Crystal  Symmetry  Functional  Result
Pt2 Sb1 Sn1 Sr1  P4/nmm  r²SCAN  interband ε2 (0.5 eV) 45; interband ε2 (0.75 eV) 30; interband ε2 (1 eV) 24; interband ε2 (1.25 eV) 18; interband ε2 (1.5 eV) 15; interband ε2 (2 eV) 11
Ca2 Cu1 Pd4 Sb3  P-4m2  r²SCAN  interband ε2 (0.5 eV) 68; interband ε2 (0.75 eV) 32; interband ε2 (1 eV) 23; interband ε2 (1.25 eV) 18; interband ε2 (1.5 eV) 17; interband ε2 (2 eV) 10
Ba1 Ge2 Zn3  C2/m  r²SCAN  interband ε2 (3 eV) 19; interband ε2 (5 eV) 6.6
Ge1 Ni2 Te1  Pmmn  r²SCAN  interband ε2 (3 eV) 12; interband ε2 (5 eV) 8.5